Crystal & Space group & measured & Method & Result \\
\hline
Au$_{2}$Gd$_{6}$Pt & P$\bar{6}$2m & - & GGA-PBE & crystal density 10.48 g/cm³; energy above the lowest-energy combination of other phases 59 meV/atom; cohesive energy E$_{c}$ 4.39 eV/atom; total density of states (TDOS) at E$_{F}$ 1.46 per eV per atom \\
BiO$_{2}$Tl & P2/c & - & r2SCAN+rVV10 & crystal density 9.27 g/cm³; energy above the lowest-energy combination of other phases 11 meV/atom; cohesive energy E$_{c}$ 3.73 eV/atom \\
AlB$_{6}$Ta$_{2}$ & P6/mmm & - & GGA-PBE & crystal density 9.24 g/cm³; cohesive energy E$_{c}$ 6.80 eV/atom; total density of states (TDOS) at E$_{F}$ 0.27 per eV per atom \\
As$_{4}$Ge$_{2}$Li$_{6}$Mg$_{7}$ & P3m1 & - & r²SCAN & crystal density 2.99 g/cm³; energy above the lowest-energy combination of other phases 15 meV/atom; cohesive energy E$_{c}$ 2.83 eV/atom \\
cubic BaO$_{3}$Os & - & - & r²SCAN & crystal density 9.55 g/cm³; energy above the lowest-energy combination of other phases 92 meV/atom; cohesive energy E$_{c}$ 5.64 eV/atom; total density of states (TDOS) at E$_{F}$ 0.20 per eV per atom \\
MnF2 & Fd-3m & MnF2 (P42/mnm): cohesive energy = 294.8 kcal/mol; MnF2 (rutile, P42/mnm): density = 3.925 g/cm³ (X-ray lattice constants) & r²SCAN & crystal density 3.15 g/cm³; energy above the lowest-energy combination of other phases 131 meV/atom; cohesive energy E$_{c}$ 4.42 eV/atom \\
GaMg$_{2}$ & P$\bar{6}$2m & GaMg2 (P-62c): density = 3.25 g/cm³ (single crystal, X-ray density) & GGA-PBE & crystal density 3.23 g/cm³; energy above the lowest-energy combination of other phases -3 meV/atom; cohesive energy E$_{c}$ 2.01 eV/atom; total density of states (TDOS) at E$_{F}$ 0.37 per eV per atom \\
Al$_{7}$MgP$_{7}$Te & Pmc2$_{1}$ & - & r²SCAN & crystal density 2.65 g/cm³; energy above the lowest-energy combination of other phases 50 meV/atom; cohesive energy E$_{c}$ 4.04 eV/atom \\
K5Mo3Re8O31 & Amm2 & - & r²SCAN & crystal density 7.09 g/cm³; energy above the lowest-energy combination of other phases 69 meV/atom; cohesive energy E$_{c}$ 5.52 eV/atom \\
CsPO$_{3}$ (cesium metaphosphate) & Pbcm & - & r²SCAN & crystal density 3.37 g/cm³; energy above the lowest-energy combination of other phases 21 meV/atom; cohesive energy E$_{c}$ 4.95 eV/atom \\
CaGeZn & Pnma & - & HSE & crystal density 4.76 g/cm³; energy above the lowest-energy combination of other phases 18 meV/atom \\
Ba$_{2}$S$_{4}$SeV & P$\bar{1}$ & - & r2SCAN+rVV10 & crystal density 4.00 g/cm³; energy above the lowest-energy combination of other phases 10 meV/atom; cohesive energy E$_{c}$ 4.74 eV/atom \\